Formula	Space group	Case	Theory	Remark	Isotropic HFCC of ²⁹Si [MHz]	Anisotropic part b of the silicon-29 hyperfine interaction (where A∥ = a + 2b) [MHz]
diamond cubic Si	Fd-3m	Ge on Si's site next to Te on Si's site, charge +1, spin 1/2, about C3v symmetry, nucleus: Si with 4 Si at 2.35 to 2.36 Å, 10.06 Å from the atom with the most spin, mean of 3 alike	PBEsol on HSE06 geometries	probably depends on the cell's size; sensitive to the k-mesh; the isotropic part lacks core polarization	-17.2	-0.24
4H-SiC	P63mc	Ga on Si's site next to Ga on Si's site, 4H polytype, charge -1, spin 1/2, on the hexagonal site of Si and the hexagonal site of Si, about Cs symmetry, nucleus: Si with 4 C at 1.83 to 1.89 Å, 1.83 Å from the atom with the most spin	DD-PBE0 on HSE06 geometries	the isotropic part lacks core polarization	16.8	-0.13